We ran r2SCAN+rVV10 on the etch step (*Ge)(*GeH)2GeCl + HCl(g) → (*GeH)2GeCl2 + *GeH (HCl breaking the Ge-Ge back bond) on Ge(110) with a monolayer of H (one on each outermost Ge atom) (1.36 nm² surface cell) and found that its barrier ZPE correction (referenced to the adsorbed initial state) is -0.04 eV, its ΔZPE (separated reactants → TS) is -0.01 eV, its ΔE$_{ZPE}$ of adsorption into the pre-reaction state is 0.03 eV and its ZPE correction to the reaction energy (separated reactants → product) is 0.04 eV.